Calculated properties

[r2SCAN meta-GGA] cubic In2O3, complex formed by substitutional Si on the In site and a native O interstitial, charge -1, C1 symmetry, local vibrational mode: the 6th highest of 6 found about its light atoms (remark: its lab check passed, but had no case like this; further local modes may be missing; may lie within the host's longitudinal optical band): ²⁸Si→³⁰Si isotope shift of the harmonic frequency for the defect's Si atom = -0.6 cm-1, harmonic ¹⁶O → ¹⁸O isotope shift for the defect O atom = -5.3 cm-1, change in harmonic vibrational wavenumber when one ¹⁶O located 2.48 Å from the defect's oxygen is replaced by ¹⁸O = -10.4 cm-1
[r2SCAN meta-GGA] zinc-blende GaP (F-43m, No. 216), complex formed by substitutional N on the P site and a Ga vacancy, charge -3, C3v symmetry, local vibrational mode: the 2nd highest of 2, in a phonon gap (remark: its lab check passed, but had no case like this): harmonic ¹⁴N → ¹⁵N isotope shift for the defect N atom = -2.5 cm-1
[r2SCAN meta-GGA] HfO2 (Pca2_1, No. 29), complex formed by substitutional Ti on the Hf site and an interstitial H atom, charge -3, C1 symmetry, local vibrational mode: the 2nd highest of 3: H→D isotope shift of the defect's harmonic vibrational frequency = -399.5 cm-1, harmonic isotopic frequency ratio ω_H/ω_D (D substituted for the H atom of the defect) = 1.396
[r2SCAN meta-GGA] rhombohedral LaAlO3 (R-3c, No. 167), complex formed by substitutional Mg on the Al site and substitutional N on the O site, charge +4, C1 symmetry, local vibrational mode: the 3rd highest of 4 found about its light atoms, mostly of atoms other than the defect's N and Mg (remark: its lab check passed, but had no case like this): harmonic ¹⁴N → ¹⁵N isotope shift for the defect N atom = -2.8 cm-1
[r2SCAN meta-GGA] m-ZrO2, complex formed by substitutional C on the O site and substitutional Ge on the Zr site, charge +4, at a 3-fold site of O, C1 symmetry, local vibrational mode: the highest of 3, mainly a stretch of O-C (remark: its lab check passed, but had no case like this): change in harmonic wavenumber when the defect's carbon-12 atom is replaced by carbon-13 = -38.4 cm-1, ¹⁶O → ¹⁸O isotope shift of the harmonic frequency for an O atom 1.26 Å from the defect C atom = -28.8 cm-1
[r2SCAN meta-GGA] cubic Y2O3, complex formed by substitutional Si on the Y site and substitutional Si on the Y site, charge +2, C1 symmetry, local vibrational mode: the 6th highest of 8, mainly a stretch of O-Si (remark: its lab check passed, but had no case like this): vibrational isotope shift Δν in the harmonic approximation with both Si atoms of the complex changed from ²⁸Si to ³⁰Si = -7.4 cm-1
[r2SCAN meta-GGA] wurtzite GaN (P63mc), In on Ga's site next to Si on Ga's site, charge +1, C1 symmetry, local vibrational mode: the 5th highest of 7, in a phonon gap (remark: its lab check passed, but had no case like this): ²⁸Si→³⁰Si isotope shift of the harmonic frequency for the defect's Si atom = -5.9 cm-1, Δω_harm (¹⁴N → ¹⁵N at an N site 1.76 Å from the defect Si) = -1.8 cm-1
[r2SCAN meta-GGA] 4H-SiC, complex formed by substitutional S on the C site and a Si-on-C antisite, 4H polytype, charge +2, C1 symmetry, local vibrational mode: the 2nd highest of 3, in a phonon gap (remark: its lab check passed, but had no case like this): ²⁸Si→³⁰Si isotope shift of the harmonic frequency for the defect's Si atom = -10.4 cm-1, harmonic wave-number shift on replacing ²⁸Si by ³⁰Si at a Si 2.14 Å from the defect's Si = -6.4 cm-1